DFT results

At the HISS level, BaAg2Sn2 in I4/mmm (+1.5% biaxial strain in the (100) plane) (remark: without LO-TO splitting) shows a top optical phonon of 153 cm-1.

According to PET-OMat-S (machine-learned potential), orthorhombic Ni2 Sn1 Ta2 in No. 65 (on the lattice of Zr2Ni2Sn) (remark: without LO-TO splitting) has a top optical phonon of 252 cm-1.

According to vdW-DF3-opt1, tetragonal Nb3 V1 W2 in No. 123 (remark: without LO-TO splitting) has a top optical phonon of 255 cm-1.

At the AM05 level, tetragonal Ge1 Mn2 Pt1 in No. 123 (remark: without LO-TO splitting) shows a top optical phonon of 272 cm-1.

According to GFN1-xTB (tight binding), trigonal Ge1 Si4 Sn1 in No. 156 (remark: without LO-TO splitting) has a top optical phonon of 473 cm-1.

At the DFT-r2SCAN level, monoclinic Bi3 Cd3 Ga3 S2 Se1 in No. 8 (remark: without LO-TO splitting) shows a top optical phonon of 292 cm-1.

At the PET-OMat-S (machine-learned potential) level, orthorhombic Cu2 Mo2 Rh1 Ru3 in No. 38 (remark: without LO-TO splitting) shows a top optical phonon of 243 cm-1.

According to rVV10, Ga2Se3 in Pnma (on the lattice of Sb2Se3) (remark: without LO-TO splitting) has a top optical phonon of 293 cm-1.

At the PET-OMAD-S+D3(BJ) (machine-learned potential) level, rhombohedral ordered Zr0.75Ti0.25S2 in No. 166 (at 2 GPa) (remark: without LO-TO splitting) shows a top optical phonon of 356 cm-1.

At the DFT-r2SCAN level, trigonal ordered Sn0.5Ge1.5C in No. 156 (at 7.5 GPa) (remark: without LO-TO splitting) shows a top optical phonon of 694 cm-1.

According to HSE06+D3, rhombohedral C1 Cu1 N1 in No. 160 (remark: without LO-TO splitting) has a top optical phonon of 2305 cm-1.

At the DFT-HSE06 level, rhombohedral H2 Hf1 Se1 in No. 160 (remark: without LO-TO splitting) shows a top optical phonon of 1418 cm-1.